Computed values

r2SCAN ΔSCF on r2SCAN+rVV10 geometries predicts that a surface Al atom (bonded to 2 F and O, and to F of the adsorbate; 0.1 Å above the adsorbate-free surface's top heavy atom) beside reacted SiF4 (split into F3Si (on Al, F and O) and F (on Al)) on amorphous Al2O3 with 7.2 F atoms/nm² (coverage 0.90 per nm²) (remark: its lab check passed, but had no case like this; one small patch, and a learned potential made the glass; the surface is metastable, as it has a lower form; other products may be lower) has a XPS chemical shift of Al 2p3/2 from the substrate component of -0.11 eV, an initial-state contribution to the Al 2p3/2 core-level shift relative to the substrate peak of -1.06 eV and a final-state (screening) contribution to the Al 2p3/2 binding energy shift from the substrate line of 0.95 eV.
r2SCAN ΔSCF on r2SCAN+rVV10 geometries gives a surface Al atom (bonded to 6 Ru and 4 Al, and to Al of the adsorbate; 0.1 Å below the adsorbate-free surface's top heavy atom) beside intact adsorbed AlCl3 on clean RuAl(110) slab (coverage 1.00 per nm²) (remark: its lab check passed, but had no case like this; at best metastable, as a reacted form is lower) a XPS chemical shift of Al 2p3/2 from the substrate component of 0.21 eV, an initial-state contribution to the Al 2p3/2 core-level shift relative to the substrate peak of 0.38 eV and a final-state (screening) contribution to the Al 2p3/2 binding energy shift from the substrate line of -0.17 eV.
r2SCAN ΔSCF on r2SCAN+rVV10 geometries predicts that a surface Al atom (bonded to 6 Ni and 3 Al, and to O and C of the adsorbate; 0.1 Å above the adsorbate-free surface's top heavy atom; one of 2 alike) beside intact adsorbed Mo(CO)6 on clean NiAl(110) slab (coverage 1.08 per nm²) (remark: its lab check passed, but had no case like this; at best metastable, as a reacted form is lower) has a XPS chemical shift of Al 2p3/2 from the substrate component of 0.58 eV, an initial-state contribution to the Al 2p3/2 core-level shift relative to the substrate peak of 0.62 eV and a final-state (screening) contribution to the Al 2p3/2 binding energy shift from the substrate line of -0.04 eV.
PBEsol ΔSCF on r2SCAN+rVV10 geometries predicts that an Al atom (in C4H10Al; bonded to 2 C, and to 2 N of the surface) of the adsorbed product of the step N-H* + AlEt3 → N-AlEt2* + C2H6 on AlN(10-10), with one NH2 on each top Al and one H on each top N (coverage 1.08 per nm²) (remark: not checked against measurements; the product may have lower forms) has an Al 2p3/2 core-level shift relative to Al bonded to 3 C in gas-phase AlEt3 of -1.96 eV.